First-principles data

crystal & space group & case & functional & remark & result \\
\hline
amorphous mixed oxide of indium, gallium and zinc in the atomic proportions 2:1:3 & - & O atom (bonded to 1 In and 3 Zn; 2.95 Å from the defect) at an O vacancy holding two H (charge 0; as two H on metals; the missing O was bonded to 4 In; nearest metals In at 2.2 Å, In at 2.3 Å, In at 2.4 Å, In at 2.8 Å and Zn at 3.0 Å) & r²SCAN & not checked against measurements; a learned potential made the glass; with the core hole its sign may differ & initial-state O 1s binding-energy shift (relative to its element's mean in the defect-free film) 0.04 eV; initial-state O 1s binding-energy shift (relative to the same atom without the defect) 0.09 eV \\
Nb2N & P-31m & W migration by the interstitial mechanism & r²SCAN & not checked against measurements; a lower path may be missing & migration barrier (within the (001) plane) 2.26 eV; upper bound on the migration barrier (in all three dimensions) 2.43 eV \\